Computed values

F-covered Si0.5Ge0.5(100) surface (2×1, 1 F on each dimer atom), etch step (*Ge)(*GeF)(*Si)SiF + HF(g) → (*GeF)(*Si)SiF2 + *GeH (HF breaking the Si-Ge back bond), reacting Si initially bonded to F (1.59 Å), Si (2.35 Å), Ge (2.39 Å) and Ge (2.47 Å), breaking the 2.39 Å bond, cell area 1.22 nm²
functional: r²SCAN+rVV10
remark: one random arrangement of the alloy
zero-point energy correction to the barrier relative to the adsorbed reactant: -0.10 eV
ZPE correction to the transition-state energy relative to the separated reactants: -0.03 eV
zero-point contribution to the adsorption energy of the reactant: 0.07 eV
zero-point energy correction to the reaction energy relative to the separated reactants: 0.01 eV

OH-terminated amorphous HfO2 (6.7 OH/nm²), reaction O-H* + ZrCl4 → O-ZrCl3* + HCl (first ligand exchange), 1.19 nm² simulation cell
functional: r²SCAN+rVV10
remark: one patch of a glass that a learned potential made; the saddle may be that of another motion
ZPE correction to the activation barrier, relative to the adsorbed state: -0.10 eV
zero-point energy correction to the transition-state energy relative to the separated reactants: -0.08 eV

clean Si(001)-(2×1) surface, reaction PH3(g) → PH2* + H* (dissociative adsorption) at facing atoms of two dimer rows (bare Si and bare Si), 2.36 nm² simulation cell
functional: r²SCAN+rVV10
ZPE correction to the activation barrier, relative to the adsorbed state: -0.13 eV
zero-point energy correction to the transition-state energy relative to the separated reactants: -0.03 eV
ZPE contribution to the adsorption energy of the precursor state before reaction: 0.10 eV

otherwise H-covered Ge(110), reaction SiH2I2(g) → SiH2I* + I* (dissociative adsorption) at two bonded surface atoms (bare Ge and bare Ge), 1.36 nm² cell
functional: r²SCAN+rVV10
ZPE correction to the activation barrier, relative to the adsorbed state: -0.01 eV
zero-point energy correction to the transition-state energy relative to the separated reactants: 0.00 eV
ZPE contribution to the adsorption energy of the precursor state before reaction: 0.01 eV
ZPE correction to the reaction energy, separated reactants → product: 0.03 eV

SiO2 (amorphous, free surface OH: 1.4 nm⁻²), etch step (*O)3SiF + H2O(g) → (*O)2SiF(OH) + *OH (H2O breaking the Si-O back bond), fourfold-coordinated Si, initially 1.58 Å from F and 1.62/1.64/1.66 Å from its O neighbors, 1.66 Å bond dissociates, 1.45 nm² simulation cell
functional: r²SCAN+rVV10
remark: one patch of a glass that a learned potential made; one site of one small amorphous model; the surface is metastable, as it has a lower form
zero-point energy correction to the barrier relative to the adsorbed reactant: -0.05 eV
ZPE correction to the transition-state energy relative to the separated reactants: 0.04 eV
zero-point contribution to the adsorption energy of the reactant: 0.09 eV
zero-point energy correction to the reaction energy relative to the separated reactants: 0.13 eV

H-precovered 4H-SiC(0001) surface with bilayer steps, bare only where the reaction needs open sites, reaction SiH3CH3(g) → SiH2CH3* + H* (dissociative adsorption; SiH2CH3 goes to the C atom and H to the Si atom) at an atom of a step's edge and a top atom bonded to it (bare C and bare Si), 2.62 nm² simulation cell
functional: r²SCAN+rVV10
ZPE correction to the activation barrier, relative to the adsorbed state: 0.00 eV
zero-point energy correction to the transition-state energy relative to the separated reactants: 0.05 eV
ZPE contribution to the adsorption energy of the precursor state before reaction: 0.05 eV
ZPE correction to the reaction energy, separated reactants → product: 0.12 eV

H/AlN(0001), reaction Ga(CH3)3(g) + H* → Ga(CH3)2* + CH4(g) (exchange with a surface group; the molecule's C atom bonds to the surface group's H atom, and the rest of the molecule stays on the surface) at a surface Al atom, H-covered to 0.75 monolayer, 1.00 nm² periodic surface cell
functional: r²SCAN+rVV10
remark: other bonds change too
ΔE_ZPE for the forward barrier, measured from the beginning of the path: -0.12 eV
zero-point energy correction to the transition-state energy relative to the separated reactants: -0.03 eV

hydroxylated anatase TiO2(001) with 4.7 terminal OH/nm², etch step HCl(g) → Cl (on 1 Ti) + H (on 1 O) (HCl splitting its H-Cl bond, starting over Ti and O), in-plane supercell area: 1.28 nm2
functional: r²SCAN+rVV10
ZPE correction to the activation energy from the adsorbed state: -0.06 eV
zero-point energy correction to the transition-state energy, relative to the separated reactants: -0.02 eV
zero-point energy contribution to the adsorption energy prior to reaction: 0.04 eV
ZPE correction to the reaction energy (separated reactants → product): 0.11 eV